Relaxed structures from a DFT study of these cases:
- an O vacancy with added 2 H near the interface of orthorhombic Hf0.5Zr0.5O2(100) on amorphous SiO2
- an O vacancy near the interface of orthorhombic Hf0.5Zr0.5O2(100) on amorphous SiO2

They can include metastable forms and reference structures, such as a clean host or a free molecule. Learned potentials proposed many of the starting structures, and made any amorphous part.

A periodic cell (H2Hf25O173Si37Zr25, charge -2, net moment 2 μB), relaxed in r2SCAN:
262
Lattice="11.3069 0 0 0.0483 11.343 0 0 0 25.8547" pbc="T T T"
O 11.22 10.234 0.048
O 2.888 5.972 0.141
O 9.709 7.974 0.061
O 6.758 1.002 0.189
O 9.331 1.85 0.237
O 4.944 7.606 0.229
O 0.378 6.78 0.302
O 7.283 8.788 0.253
O 4.879 4.074 0.367
O 2.476 10.901 0.376
Zr 9.134 4.1 0.894
Zr 2.423 1.837 0.958
Hf 1.103 4.978 0.979
Hf 3.577 9.292 1.108
Zr 11.313 8.578 1.234
Zr 4.645 5.781 1.3
Zr 6.862 10.608 1.325
Hf 10.487 0.617 1.436
Hf 5.918 2.756 1.365
Hf 8.233 7.339 1.467
O 8.843 10.763 1.737
O 4.255 1.575 1.762
O 10.955 3.616 1.77
O 6.598 6.167 1.802
O 1.899 8.404 1.888
O 7.697 3.299 2.407
O 2.038 3.406 2.423
O 5.287 10.072 2.411
O 0.966 1.084 2.453
O 9.038 5.513 2.47
O 9.917 7.936 2.607
O 3.171 5.591 2.652
O 4.206 7.878 2.691
O 11.066 10.24 2.69
O 6.486 1.002 2.756
O 0.693 6.107 2.927
O 7.469 8.836 2.9
O 5.259 4.055 2.958
O 3.016 10.692 3.015
O 9.802 1.618 3.103
Zr 4.604 0.499 3.619
Zr 0.251 2.861 3.615
Zr 7.14 5.167 3.6
Zr 2.473 7.32 3.674
Zr 9.28 9.744 3.714
Hf 7.951 1.843 4.017
Hf 3.41 4.069 3.998
Hf 10.293 6.311 4.01
Hf 5.67 8.573 4.009
Hf 1.278 10.895 3.988
O 3.442 1.956 4.402
O 10.324 4.236 4.501
O 1.27 8.801 4.493
O 8.125 11.147 4.541
O 5.891 6.524 4.566
O 0.521 1.291 5.022
O 5.09 10.347 5.032
O 7.325 3.572 5.064
O 9.598 8.137 5.064
O 1.659 3.569 5.222
O 2.776 5.817 5.156
O 6.188 1.332 5.325
O 8.513 5.862 5.254
O 3.986 8.075 5.292
O 10.745 10.401 5.27
O 7.028 8.871 5.65
O 4.551 4.13 5.717
O 0.203 6.536 5.702
O 2.485 11.069 5.721
O 9.194 2.033 5.752
Zr 2.329 1.811 6.273
Zr 9.094 4.101 6.299
Zr 4.714 6.202 6.333
Zr 0.112 8.648 6.26
Zr 6.865 10.94 6.295
Hf 10.384 0.651 6.603
Hf 8.211 7.518 6.572
Hf 3.678 9.656 6.612
Hf 5.895 2.932 6.669
Hf 1.387 5.149 6.666
H 6.315 4.983 6.826
O 4.151 1.688 7.142
O 1.94 8.554 7.133
O 10.938 4.011 7.171
O 8.71 10.854 7.163
H 6.447 6.811 7.261
O 0.841 1.144 7.592
O 5.417 10.24 7.646
O 9.93 7.983 7.652
O 7.718 3.374 7.785
O 3.152 5.623 7.76
O 8.673 5.77 7.808
O 11.069 10.234 7.827
O 1.988 3.386 7.938
O 4.27 8.001 7.918
O 6.558 1.149 7.972
O 0.74 6.281 8.345
O 7.554 8.649 8.337
O 9.792 1.728 8.448
O 3.078 10.826 8.389
O 5.203 3.738 8.517
Zr 6.789 5.23 8.747
Zr 4.748 0.689 8.939
Zr 0.16 2.902 8.944
Zr 2.51 7.441 8.885
Zr 9.244 9.798 8.888
Hf 1.238 10.856 9.141
Hf 10.168 6.444 9.174
Hf 5.718 8.734 9.279
Hf 7.926 1.983 9.365
Hf 3.383 4.063 9.37
O 5.69 6.666 9.726
O 1.227 8.8 9.663
O 10.28 4.387 9.797
O 3.504 1.97 10.013
O 8.308 11.31 10.008
O 0.649 1.241 10.112
O 9.609 8.205 10.236
O 5.184 10.503 10.233
O 2.711 5.872 10.3
O 7.256 3.772 10.433
O 8.425 6.039 10.417
O 10.73 10.426 10.372
O 6.193 1.495 10.634
O 1.585 3.588 10.633
O 3.887 8.257 10.601
O 11.302 6.588 11.007
O 7.016 8.985 10.973
O 9.153 2.26 11.143
O 4.623 4.336 11.078
O 2.261 10.858 11.154
Zr 0.136 8.708 11.437
Zr 2.169 1.579 11.525
Zr 9.005 4.349 11.474
Zr 4.465 6.448 11.465
Hf 9.965 0.456 11.659
Zr 6.74 10.999 11.677
Hf 8.239 7.596 11.831
Hf 1.223 5.319 11.855
Hf 5.906 3.098 12.085
O 6.394 6.402 12.192
O 1.808 8.264 12.336
Hf 3.349 9.527 12.319
O 10.85 4.048 12.507
O 0.239 1.528 12.615
O 8.458 11.165 12.625
O 2.994 5.856 12.863
O 9.893 8.226 12.89
O 3.449 1.036 13.005
O 8.786 5.854 13.019
O 10.97 10.385 12.954
O 6.073 1.317 13.137
O 5.155 10.431 13.093
O 4.624 7.777 13.229
O 1.881 3.317 13.271
O 7.443 3.847 13.251
Si 0.261 2.926 13.397
O 4.532 3.466 13.597
Si 6.12 7.277 13.597
O 7.302 8.325 13.56
Si 4.787 0.549 13.781
O 0.774 5.894 13.795
Si 10.33 9.33 14.014
Si 7.815 5.19 14.154
O 2.71 9.896 14.208
Si 2.254 6.16 14.34
Si 3.152 3.55 14.38
O 6.503 6.065 14.656
O 0.288 8.779 14.849
O 11.046 2.74 14.872
O 9.194 9.64 15.133
O 2.862 4.916 15.195
O 2.505 7.47 15.233
Si 1.865 8.965 15.195
O 4.762 0.703 15.418
O 2.849 2.388 15.484
O 8.702 4.995 15.499
O 0.36 0.321 15.972
Si 11.074 1.803 16.18
Si 4.091 1.859 16.362
O 9.52 7.377 16.461
O 9.519 1.61 16.587
O 5.052 3.176 16.552
Si 9.209 8.968 16.617
Si 9.413 5.787 16.726
O 1.775 9.58 16.723
O 10.813 5.038 17.069
Si 0.534 10.526 17.146
O 0.553 2.654 17.312
O 7.498 3.081 17.337
O 7.78 9.155 17.421
O 10.433 9.72 17.398
Si 6.036 3.587 17.762
O 3.662 1.419 17.873
Si 8.71 2.178 17.856
Si 11.093 3.827 18.123
O 8.634 5.579 18.115
O 6.092 5.162 18.167
O 0.773 0.032 18.503
O 8.111 0.929 18.672
O 9.744 3.104 18.708
Si 7.075 8.914 18.888
Si 7.341 5.811 19.016
O 5.566 2.739 19.057
O 5.461 9.047 19.174
Si 4.247 1.848 19.341
O 0.67 4.334 19.348
O 7.323 7.384 19.306
O 1.3 6.901 19.688
O 7.779 9.958 19.901
Si 8.444 0.057 19.986
O 0.588 9.377 20.024
Si 0.313 10.951 19.978
O 4.696 0.52 20.12
O 10.06 11.211 20.14
O 3.297 2.66 20.392
O 7.479 5.055 20.429
Si 1.171 5.441 20.383
O 3.101 8.726 20.426
Si 1.561 8.24 20.569
Si 4.708 8.786 20.614
O 2.641 5.095 20.925
O 0.985 0.429 21.146
O 5.088 4.356 21.208
O 7.952 0.888 21.252
Si 3.575 3.901 21.44
O 5.218 7.437 21.352
Si 4.685 0.157 21.706
Si 6.59 4.61 21.705
O 0.186 5.544 21.665
O 5.101 9.938 21.688
O 1.054 7.967 22.084
O 7.232 3.251 22.269
O 3.255 0.386 22.35
Si 7.226 1.655 22.441
O 5.721 1.078 22.531
Si 1.69 0.639 22.576
O 6.517 5.764 22.835
Si 0.46 6.644 22.841
Si 5.477 7.012 22.905
O 3.377 3.66 23.028
O 1.4 2.128 23.136
O 4.098 6.653 23.639
O 10.414 6.806 23.692
O 1.237 10.902 23.678
O 8.068 1.354 23.783
O 1.64 6.221 23.831
O 6.174 8.21 23.754
Si 2.508 2.839 24.141
Si 2.845 6.938 24.675
O 3.308 1.705 24.941
O 2.685 8.467 25.153
Si 7.923 1.849 25.299
Si 10.199 6.454 25.287
Si 5.893 8.637 25.28
Si 1.165 11.066 25.277
O 1.877 3.574 25.483
O 10.712 4.809 25.511
O 7.425 3.356 25.623
O 5.226 10.065 25.656
O 0.615 1.2 25.769
O 8.643 5.895 25.767

A periodic cell (H2Hf25O173Si37Zr25, charge -1, net moment 1 μB), relaxed in r2SCAN:
262
Lattice="11.3069 0 0 0.0483 11.343 0 0 0 25.8547" pbc="T T T"
O 9.706 7.996 0.017
O 11.21 10.256 0.034
O 6.741 1.063 0.156
O 2.885 6 0.168
O 4.948 7.649 0.239
O 7.274 8.838 0.249
O 9.32 1.875 0.265
O 0.36 6.779 0.314
O 4.893 4.125 0.394
O 2.462 10.92 0.373
Zr 9.122 4.125 0.933
Zr 2.428 1.841 0.952
Hf 1.101 4.974 0.961
Hf 3.57 9.315 1.113
Zr 11.335 8.598 1.207
Zr 4.657 5.839 1.314
Zr 6.848 10.691 1.284
Hf 10.482 0.61 1.43
Hf 5.917 2.783 1.359
Hf 8.252 7.409 1.408
O 8.816 10.742 1.73
O 4.264 1.594 1.759
O 10.919 3.679 1.812
O 6.609 6.209 1.863
O 1.896 8.42 1.901
O 0.957 1.091 2.448
O 7.704 3.32 2.41
O 2.024 3.419 2.414
O 5.34 10.076 2.417
O 8.922 5.615 2.564
O 9.939 7.93 2.564
O 6.493 1.026 2.735
O 3.214 5.595 2.677
O 4.203 7.9 2.687
O 11.059 10.24 2.682
O 0.717 6.103 2.934
O 5.295 4.044 2.998
O 7.509 8.686 2.957
O 3.032 10.699 2.997
O 9.801 1.617 3.094
Zr 4.616 0.51 3.624
Zr 0.257 2.855 3.622
Zr 7.101 5.119 3.641
Zr 2.487 7.322 3.689
Zr 9.286 9.716 3.722
Hf 7.964 1.822 4.017
Hf 3.4 4.068 4.012
Hf 10.339 6.301 4.017
Hf 5.674 8.584 4.004
Hf 1.284 10.888 3.983
O 3.44 1.953 4.396
O 10.314 4.242 4.497
O 5.916 6.515 4.529
O 1.276 8.799 4.493
O 8.113 11.126 4.514
O 0.518 1.28 5.017
O 7.319 3.562 5.042
O 9.612 8.113 5.048
O 5.084 10.349 5.03
O 1.654 3.56 5.219
O 2.767 5.811 5.165
O 8.479 5.867 5.225
O 6.19 1.327 5.316
O 4.006 8.061 5.288
O 10.741 10.39 5.263
O 7.027 8.871 5.649
O 9.19 2.029 5.746
O 4.556 4.124 5.712
O 0.204 6.525 5.714
O 2.485 11.06 5.711
Zr 2.327 1.798 6.279
Zr 9.096 4.105 6.303
Zr 4.723 6.191 6.347
Zr 0.115 8.644 6.271
Zr 6.861 10.934 6.3
Hf 10.381 0.643 6.607
Hf 8.204 7.518 6.574
Hf 3.678 9.646 6.614
Hf 5.887 2.921 6.684
Hf 1.395 5.141 6.683
H 6.314 4.976 6.834
O 4.15 1.686 7.141
O 1.944 8.542 7.126
O 10.931 4.006 7.165
H 6.445 6.812 7.238
O 8.709 10.843 7.151
O 0.842 1.134 7.589
O 9.93 7.97 7.644
O 5.418 10.231 7.643
O 7.721 3.362 7.772
O 3.162 5.61 7.767
O 8.662 5.76 7.796
O 11.067 10.226 7.823
O 1.983 3.379 7.935
O 4.271 7.991 7.912
O 6.551 1.143 7.967
O 0.744 6.27 8.347
O 7.554 8.635 8.328
O 9.792 1.716 8.439
O 3.076 10.818 8.379
O 5.209 3.733 8.521
Zr 6.806 5.21 8.778
Zr 4.747 0.676 8.948
Zr 0.16 2.889 8.95
Zr 2.517 7.433 8.893
Zr 9.241 9.786 8.891
Hf 1.239 10.844 9.147
Hf 10.171 6.433 9.175
Hf 5.717 8.722 9.28
Hf 7.929 1.966 9.366
Hf 3.382 4.051 9.381
O 5.693 6.645 9.713
O 1.224 8.789 9.655
O 10.276 4.375 9.788
O 3.5 1.958 10.008
O 8.303 11.298 9.993
O 0.643 1.23 10.113
O 9.609 8.191 10.227
O 5.179 10.49 10.232
O 2.708 5.86 10.302
O 7.258 3.758 10.423
O 8.417 6.022 10.403
O 10.728 10.413 10.37
O 6.192 1.482 10.632
O 1.585 3.576 10.631
O 3.892 8.241 10.589
O 11.295 6.572 11.005
O 7.019 8.974 10.96
O 9.155 2.247 11.136
O 4.626 4.325 11.075
O 2.259 10.847 11.148
Zr 0.136 8.695 11.44
Zr 2.168 1.566 11.532
Zr 9.007 4.335 11.476
Zr 4.46 6.435 11.47
Hf 9.975 0.445 11.663
Zr 6.738 10.986 11.681
Hf 8.238 7.585 11.828
Hf 1.222 5.309 11.862
Hf 5.904 3.084 12.098
O 6.391 6.399 12.182
O 1.814 8.245 12.318
Hf 3.35 9.516 12.323
O 10.852 4.034 12.502
O 0.243 1.517 12.616
O 8.46 11.153 12.614
O 2.997 5.843 12.865
O 9.891 8.218 12.885
O 3.454 1.02 12.999
O 8.784 5.844 13.009
O 10.973 10.37 12.95
O 6.076 1.303 13.138
O 5.159 10.419 13.094
O 7.445 3.841 13.244
O 4.622 7.771 13.221
O 1.882 3.306 13.271
Si 0.262 2.916 13.402
O 7.3 8.322 13.546
O 4.53 3.453 13.594
Si 6.119 7.273 13.591
Si 4.79 0.536 13.787
O 0.777 5.883 13.794
Si 10.33 9.318 14.015
Si 7.817 5.184 14.154
O 2.703 9.882 14.198
Si 2.257 6.147 14.344
Si 3.152 3.536 14.385
O 6.503 6.06 14.646
O 0.29 8.759 14.839
O 11.041 2.732 14.872
O 9.196 9.636 15.131
O 2.863 4.902 15.197
O 2.511 7.461 15.228
Si 1.864 8.952 15.194
O 4.764 0.694 15.42
O 2.85 2.372 15.483
O 8.704 4.995 15.495
O 0.36 0.317 15.971
Si 11.07 1.796 16.185
Si 4.094 1.851 16.368
O 5.05 3.172 16.549
O 9.516 7.377 16.455
O 9.516 1.604 16.588
Si 9.208 8.968 16.619
Si 9.412 5.788 16.727
O 1.776 9.572 16.715
O 10.811 5.038 17.065
Si 0.538 10.521 17.144
O 0.551 2.651 17.312
O 7.496 3.088 17.328
O 7.781 9.161 17.423
O 10.437 9.715 17.396
Si 6.035 3.592 17.758
O 3.668 1.413 17.879
Si 8.705 2.182 17.853
Si 11.09 3.826 18.12
O 8.632 5.584 18.115
O 6.091 5.167 18.165
O 0.79 0.019 18.501
O 8.096 0.938 18.671
O 9.74 3.106 18.705
Si 7.076 8.923 18.892
Si 7.338 5.819 19.014
O 5.567 2.748 19.056
O 5.462 9.061 19.181
Si 4.253 1.853 19.344
O 0.671 4.335 19.344
O 7.317 7.392 19.305
O 1.289 6.908 19.689
O 7.785 9.966 19.905
Si 8.445 0.068 19.981
Si 0.314 10.957 19.976
O 4.71 0.533 20.132
O 0.57 9.381 20.053
O 10.064 11.236 20.125
O 3.299 2.665 20.393
O 7.478 5.071 20.433
Si 1.172 5.443 20.375
O 3.093 8.738 20.422
Si 1.557 8.245 20.572
Si 4.701 8.798 20.614
O 2.644 5.106 20.917
O 0.994 0.442 21.137
O 5.088 4.369 21.207
O 7.962 0.9 21.252
Si 3.576 3.912 21.432
O 5.202 7.447 21.358
Si 4.693 0.167 21.716
Si 6.588 4.626 21.705
O 0.196 5.534 21.668
O 5.089 9.943 21.698
O 1.071 7.957 22.094
O 7.226 3.266 22.274
O 3.263 0.411 22.362
Si 7.234 1.669 22.436
O 5.738 1.073 22.549
Si 1.695 0.654 22.563
O 6.507 5.777 22.843
Si 0.466 6.635 22.838
Si 5.469 7.026 22.907
O 3.377 3.676 23.026
O 1.4 2.138 23.14
O 4.094 6.679 23.661
O 10.412 6.788 23.685
O 1.236 10.918 23.67
O 8.092 1.389 23.78
O 6.171 8.227 23.757
O 1.63 6.221 23.859
Si 2.51 2.852 24.131
Si 2.836 6.952 24.686
O 3.313 1.728 24.948
O 2.664 8.48 25.177
Si 7.935 1.898 25.284
Si 10.203 6.455 25.277
Si 5.881 8.678 25.269
Si 1.156 11.09 25.263
O 1.876 3.587 25.48
O 10.696 4.805 25.515
O 7.447 3.405 25.625
O 5.215 10.106 25.648
O 0.603 1.219 25.771
O 8.648 5.91 25.806

A periodic cell (H2Hf25O173Si37Zr25, charge +2), relaxed in r2SCAN:
262
Lattice="11.3069 0 0 0.0483 11.343 0 0 0 25.8547" pbc="T T T"
O 11.158 10.321 0.013
O 6.715 1.093 0.16
O 2.844 6.041 0.182
O 4.937 7.662 0.185
O 9.286 1.917 0.294
O 0.292 6.791 0.32
O 7.246 8.855 0.258
O 4.857 4.133 0.434
O 2.428 10.941 0.353
Zr 2.429 1.868 0.929
Zr 9.091 4.137 0.942
Hf 1.052 4.972 0.875
Hf 3.549 9.309 0.977
Zr 11.264 8.644 1.142
Zr 4.627 5.88 1.275
Zr 6.825 10.715 1.254
Hf 10.465 0.65 1.419
Hf 5.909 2.792 1.365
Hf 8.219 7.428 1.412
O 8.796 10.762 1.737
O 4.247 1.611 1.789
O 10.899 3.716 1.827
O 1.843 8.483 1.841
O 6.552 6.263 1.935
O 2.025 3.454 2.431
O 5.328 10.119 2.407
O 0.932 1.133 2.464
O 7.682 3.359 2.451
O 9.911 7.96 2.548
O 8.87 5.641 2.608
O 4.179 7.946 2.595
O 6.491 1.05 2.746
O 3.264 5.626 2.717
O 11.049 10.27 2.658
O 0.701 6.143 2.927
O 5.294 4.017 3.046
O 7.49 8.707 2.981
O 3.01 10.751 3.042
O 9.779 1.639 3.119
Zr 2.404 7.397 3.521
Zr 4.599 0.524 3.61
Zr 0.253 2.881 3.611
Zr 7.035 5.135 3.658
Zr 9.281 9.76 3.682
Hf 5.647 8.616 3.943
Hf 7.941 1.84 4.024
Hf 3.414 4.067 4.001
Hf 10.325 6.317 3.987
Hf 1.253 10.926 3.966
O 3.487 2 4.47
O 10.303 4.271 4.528
O 1.215 8.812 4.47
O 8.094 11.13 4.531
O 5.811 6.553 4.621
O 0.506 1.317 5.043
O 9.609 8.146 5.042
O 5.084 10.343 5.039
O 7.276 3.587 5.095
O 2.656 5.861 5.12
O 3.846 8.151 5.146
O 1.666 3.58 5.245
O 6.175 1.311 5.343
O 8.412 5.882 5.27
O 10.724 10.419 5.257
O 4.666 4.307 5.73
O 0.132 6.535 5.74
O 6.971 8.81 5.675
O 2.462 11.091 5.727
O 9.157 2.045 5.78
Zr 4.303 6.397 6.144
Zr 2.3 1.822 6.298
Zr 9.076 4.098 6.303
Zr 0.136 8.673 6.252
Zr 6.868 10.905 6.292
Hf 8.303 7.555 6.528
Hf 10.375 0.645 6.61
Hf 3.668 9.714 6.603
Hf 5.84 2.882 6.674
Hf 1.284 5.138 6.689
H 6.419 6.097 6.872
O 1.98 8.527 7.108
O 4.132 1.766 7.214
O 10.883 4.026 7.219
O 8.702 10.809 7.157
H 6.17 6.555 7.437
O 0.83 1.143 7.621
O 9.971 7.964 7.642
O 3.098 5.651 7.685
O 4.361 7.926 7.743
O 5.42 10.243 7.677
O 7.623 3.453 7.766
O 11.065 10.231 7.822
O 8.569 5.809 7.859
O 6.534 1.177 7.987
O 1.958 3.401 7.953
O 7.535 8.543 8.262
O 9.772 1.724 8.438
O 5.25 4.019 8.4
O 0.742 6.267 8.379
O 3.077 10.8 8.373
Zr 2.529 7.436 8.876
Zr 9.242 9.736 8.896
Zr 4.767 0.634 8.999
Zr 0.175 2.869 8.997
Zr 6.982 5.072 9.125
Hf 10.19 6.393 9.193
Hf 1.232 10.834 9.161
Hf 3.417 4.028 9.348
Hf 5.74 8.726 9.273
Hf 7.967 1.867 9.385
O 5.777 6.603 9.543
O 1.226 8.771 9.627
O 10.271 4.335 9.823
O 8.249 11.239 9.93
O 3.54 1.978 9.988
O 0.623 1.206 10.156
O 2.748 5.813 10.249
O 9.616 8.13 10.216
O 5.153 10.449 10.288
O 3.937 8.173 10.445
O 10.72 10.368 10.375
O 7.341 3.64 10.502
O 8.448 5.93 10.479
O 1.614 3.546 10.646
O 6.194 1.433 10.661
O 7.055 8.935 10.896
O 4.734 4.311 11.015
O 11.313 6.525 11.016
O 2.282 10.842 11.124
O 9.211 2.173 11.18
Zr 4.466 6.398 11.426
Zr 0.172 8.644 11.45
Zr 2.212 1.55 11.55
Zr 9.095 4.253 11.594
Hf 10.088 0.402 11.723
Zr 6.771 10.938 11.713
Hf 8.273 7.56 11.849
Hf 1.269 5.279 11.875
O 6.4 6.404 12.111
Hf 5.919 3.022 12.181
O 1.897 8.192 12.223
Hf 3.396 9.515 12.31
O 10.918 3.988 12.547
O 8.52 11.076 12.567
O 0.332 1.477 12.67
O 3.069 5.802 12.839
O 9.925 8.184 12.879
O 3.539 0.996 12.961
O 8.791 5.82 13.041
O 11.043 10.307 12.964
O 4.633 7.781 13.12
O 5.204 10.379 13.118
O 6.143 1.252 13.189
O 1.937 3.29 13.294
O 7.468 3.821 13.264
Si 0.332 2.874 13.468
Si 6.117 7.27 13.537
O 7.299 8.324 13.496
O 4.557 3.43 13.595
Si 4.836 0.492 13.823
O 0.855 5.876 13.78
Si 10.382 9.259 14.04
O 2.707 9.872 14.132
Si 7.81 5.175 14.191
Si 2.336 6.133 14.338
Si 3.193 3.51 14.428
O 6.471 6.057 14.588
O 0.356 8.667 14.806
O 11.059 2.694 14.909
O 9.246 9.585 15.136
O 2.929 4.897 15.2
O 2.623 7.464 15.173
Si 1.916 8.929 15.176
O 4.77 0.654 15.439
O 2.876 2.335 15.49
O 8.665 4.99 15.533
O 0.383 0.279 15.974
Si 11.076 1.746 16.228
Si 4.112 1.817 16.402
O 5.059 3.146 16.544
O 9.541 7.342 16.452
O 9.521 1.547 16.609
Si 9.245 8.932 16.646
O 1.834 9.553 16.678
Si 9.423 5.761 16.761
O 10.812 4.978 17.047
Si 0.59 10.482 17.148
O 0.559 2.604 17.345
O 7.503 3.063 17.304
O 7.823 9.144 17.438
O 10.501 9.66 17.39
Si 6.051 3.576 17.758
O 3.679 1.382 17.9
Si 8.693 2.149 17.861
Si 11.084 3.788 18.136
O 6.119 5.152 18.151
O 8.664 5.572 18.155
O 0.913 11.302 18.503
O 8.049 0.927 18.682
O 9.73 3.072 18.708
Si 7.095 8.914 18.907
Si 7.349 5.806 19.027
O 5.572 2.741 19.055
O 5.479 9.069 19.183
O 7.315 7.378 19.31
Si 4.265 1.843 19.363
O 0.657 4.319 19.351
O 1.256 6.903 19.693
O 7.817 9.946 19.921
Si 8.454 0.06 19.981
Si 0.327 10.95 19.97
O 0.539 9.374 20.115
O 10.084 11.28 20.053
O 4.728 0.533 20.16
O 3.297 2.66 20.394
O 7.482 5.056 20.445
Si 1.148 5.436 20.374
O 3.083 8.726 20.392
Si 1.551 8.233 20.578
Si 4.69 8.788 20.596
O 2.618 5.105 20.928
O 1.007 0.458 21.118
O 5.078 4.383 21.181
O 7.996 0.877 21.275
O 5.184 7.428 21.337
Si 3.572 3.919 21.412
Si 4.698 0.145 21.735
Si 6.577 4.61 21.7
O 0.169 5.518 21.67
O 5.057 9.915 21.709
O 1.11 7.923 22.117
O 7.191 3.243 22.278
O 3.272 0.418 22.391
Si 7.239 1.648 22.433
Si 1.7 0.665 22.54
O 5.761 1.018 22.584
Si 0.444 6.617 22.829
O 6.483 5.755 22.851
Si 5.457 7.01 22.878
O 3.399 3.688 23.02
O 1.408 2.143 23.141
O 4.074 6.679 23.649
O 10.385 6.795 23.677
O 6.177 8.212 23.727
O 1.21 10.945 23.658
O 8.102 1.408 23.794
O 1.581 6.184 23.891
Si 2.523 2.866 24.102
Si 2.808 6.941 24.647
O 3.322 1.764 24.967
O 2.639 8.479 25.138
Si 5.887 8.687 25.219
Si 1.12 11.139 25.237
Si 7.913 1.928 25.278
Si 10.153 6.468 25.255
O 1.867 3.605 25.456
O 10.643 4.806 25.496
O 5.205 10.114 25.609
O 7.416 3.429 25.654
O 0.589 1.265 25.784
O 8.611 5.926 25.841
O 9.651 8.02 25.845
